Simulation summary

At the hybrid DFT (HSE06) level, Ca on Al's site next to interstitial H in wurtzite AlN (space group P63mc) (charge -1, spin 1/2, about Cs symmetry, nucleus: Al with 4 N at 1.88 to 1.90 Å, 4.02 Å from the atom with the most spin) (remark: this charge is never the stable one; the isotropic part lacks core polarization) shows an isotropic ²⁷Al HFCC of 23.8 MHz and a ²⁷Al anisotropic hyperfine constant b (A∥ = a + 2b) of 2.20 MHz.